DFT results

* Au3PtGa4 intermetallic [P4/mmm, no. 123]: HISS+SOC computed band gap 0.00 eV
* scandium nickel antimonide (Sc2NiSb) [Amm2, no. 38]: OFR2 formation energy -0.70 eV per atom
* magnesium rhodium nitride (MgRhN) [P42/mmc, no. 131]: PBEsol+DMFT computed band gap 0.00 eV
* barium strontium titanium oxide (Ba2SrTi3O9) [P3m1, no. 156]: rigid-ion Morse (force field) (remark: doubtful) volume 12.6 Å³ per atom
* SnKFI2 [P21/m, no. 11]: LDA hole mass (harmonic mean over directions) 0.828 m_e
* Zn3WN4 [I-42m]: PET-OMat-S (machine-learned potential) elastic constant C44 80.99 GPa, Poisson's ratio (Hill average) 0.304, longitudinal speed of sound in a polycrystal 5.528 km/s, transverse speed of sound in a polycrystal 2.933 km/s, elastic Debye temperature 419.8 K
* SrAu2Ga [R-3m]: SCAN volume 23.2 Å³ per atom
* tantalum titanium silicide (TaTiSi) [I4/mmm, no. 139]: PET-MAD-S 1.6 (machine-learned potential) elastic constant C44 78.21 GPa, Poisson's ratio (Hill average) 0.277, longitudinal speed of sound in a polycrystal 5.330 km/s, transverse speed of sound in a polycrystal 2.960 km/s, elastic Debye temperature 393.4 K
* Ca4NBiTe [Cmcm, no. 63]: r2SCAN volume 26.5 Å³ per atom
* LiSnAs [R-3m]: HSE06 computed band gap 0.00 eV
* niobium ruthenium arsenide (NbRuAs) [F-43m, no. 216]: rSCAN computed smallest direct gap 1.887 eV
* hafnium telluride (HfTe) [I41md, no. 109]: MACE-MPA-0 (machine-learned potential) (remark: without LO-TO splitting) highest zone-center phonon frequency 161 cm⁻¹